Calculations on WO2 (R3m) with DFT-PBE yield a ρ_calc of 8.60 g/cm3, a ΔE vs. competing phases of 40 meV/atom and a cohesive energy (E_coh) of 6.80 eV atom⁻¹. In experiments on WO2 (monoclinic, P21/c), the cohesive energy is 6.6854 eV per atom (0 K). In experiments on WO2 (δ, P21/c), the density is 10.82 g/cm³ (theoretical (X-ray) density). Calculations on NaLi2VO4 (Pmn21) with DFT-PBE yield a ρ_calc of 2.61 g/cm3, a ΔE vs. competing phases of -1 meV/atom and a cohesive energy (E_coh) of 5.09 eV atom⁻¹. With DFT-r2SCAN, we obtain for V3BC (C2/m) a ρ_calc of 5.80 g/cm3, a cohesive energy (E_coh) of 6.23 eV atom⁻¹ and a N(EF) of 0.37 per eV per atom. Calculations on K2La2O2Br5 (I4/mmm) with DFT-r2SCAN yield a ρ_calc of 4.33 g/cm3, a ΔE vs. competing phases of 52 meV/atom and a cohesive energy (E_coh) of 4.47 eV atom⁻¹. With r2SCAN+U, we obtain for CrVF5 (C2/c) a ρ_calc of 3.79 g/cm3. With r2SCAN+rVV10, we obtain for KNi2GeO6 (Cmcm) a ρ_calc of 4.09 g/cm3, a ΔE vs. competing phases of 21 meV/atom, a cohesive energy (E_coh) of 4.66 eV atom⁻¹ and a N(EF) of 0.31 per eV per atom. With DFT-PBE, we obtain for Ta2VB2 (P4/mbm) a ρ_calc of 12.27 g/cm3, a ΔE vs. competing phases of -57 meV/atom, a cohesive energy (E_coh) of 7.58 eV atom⁻¹ and a N(EF) of 0.31 per eV per atom. Calculations on GeSi2O6 (I-42d) with DFT-r2SCAN yield a ρ_calc of 2.75 g/cm3, a ΔE vs. competing phases of 45 meV/atom and a cohesive energy (E_coh) of 5.91 eV atom⁻¹.